{"formula": "Cd2SSe", "sg": "Cm", "case": "ordered Cm structure with 56% unlike-atom pairs", "xc": "PBEsol", "relative energy vs. the Cm ordering with 44% heteroatomic pairs [meV per atom]": -1.837}
{"formula": "AlGaAs2", "sg": "Cm", "case": "ordered Cm structure with 56% unlike-atom pairs", "xc": "GFN1-xTB (tight binding)", "relative energy vs. the Cm ordering with 44% heteroatomic pairs [meV per atom]": -4.259}
{"formula": "Ga3PAs2", "sg": "Cm", "case": "ordered Cm structure with 50% unlike-atom pairs", "xc": "PET-OMat-S (machine-learned potential)", "relative energy vs. the Cm ordering with 44% heteroatomic pairs [meV per atom]": -1.761}
{"formula": "Al2AsSb", "sg": "Cm", "case": "ordered Cm structure with 61% unlike-atom pairs", "xc": "MACE-MPA-0 (machine-learned potential)", "relative energy vs. the Cm ordering with 44% heteroatomic pairs [meV per atom]": -5.555}
{"formula": "GaAlP2", "sg": "Cm", "xc": "r2SCAN", "relative energy vs. the Cm ordering with 44% heteroatomic pairs [meV per atom]": 0.546}
{"formula": "GaAl2N3", "sg": "Cm", "case": "Cm order with 39% unlike pairs", "xc": "MACE-MPA-0 (machine-learned potential)", "relative energy vs. the Cm ordering with 44% heteroatomic pairs [meV per atom]": -3.449}
{"formula": "In3As2Sb", "sg": "Cm", "xc": "r2SCAN", "relative energy vs. the Cm ordering with 44% heteroatomic pairs [meV per atom]": 1.193}
{"formula": "In2AlSb3", "sg": "Cm", "xc": "revTPSS", "remark": "doubtful: it includes the strain energy of another functional's geometry", "relative energy vs. the Cm ordering with 44% heteroatomic pairs [meV per atom]": -5.702}
{"formula": "CdZn2Te3", "sg": "Cm", "case": "ordered Cm structure with 39% unlike-atom pairs", "xc": "PET-OMat-S (machine-learned potential)", "relative energy vs. the Cm ordering with 44% heteroatomic pairs [meV per atom]": -2.125}
{"formula": "Ga2AlAs3", "sg": "Cm", "xc": "PET-OMat-S (machine-learned potential)", "relative energy vs. the Cm ordering with 44% heteroatomic pairs [meV per atom]": -0.209}